1. a free-standing (111) film of 5 cation layers cut from polar orthorhombic (Pca21) ZrO2, polar axis c, with 2 × (F⁻ added on the positive face and O replaced by F on the negative face) per 46 Å² cell: one-shot HSE06 on r2SCAN+rVV10 orbitals and geometries (remark: this method missed its lab check; the k-mesh can miss a band edge) ionisation energy (from the bulk band edge, polarization's positive face) 7.37 eV, ionisation energy (from the bulk band edge, polarization's negative face) 7.36 eV
2. freestanding (110)-oriented tetragonal Hf₀.₅Zr₀.₅O₂ (P42/nmc) thin film with a thickness of 5 cation layers, 3.6 x 3.6 x 5.2 Å reference cell for hkl, interleaved Hf and Zr planes, uncovered surfaces: r2SCAN+rVV10 (remark: not checked against measurements; the film left that phase as it relaxed, and what it became depends on the search; the k-mesh can miss a band edge) ionisation energy (face with the higher vacuum level) 7.46 eV, ionisation energy (face with the lower vacuum level) 7.38 eV, electron affinity (face with the higher vacuum level) 3.41 eV, electron affinity (face with the lower vacuum level) 3.33 eV, theoretical band gap (counting any surface states) 4.05 eV
3. 9-cation-layer free-standing (010) slab of C2/m θ-Al₂O₃, indexed with a = 11.8 Å, b = 2.9 Å, c = 5.6 Å, no adsorbates: one-shot HSE06 on r2SCAN+rVV10 orbitals and geometries (remark: this method missed its lab check; the k-mesh can miss a band edge) ionisation energy (from the bulk band edge, mean of both faces) 8.41 eV
4. a free-standing (101) film of 6 cation layers cut from rutile (P42/mnm) SnO2, with 1 × (3 O replaced by 2 N) on each face per 27 Å² cell: r2SCAN+rVV10 (remark: the same calculation in HSE06 missed its lab check; the k-mesh can miss a band edge) ionisation energy (from the bulk band edge, mean of both faces) 7.14 eV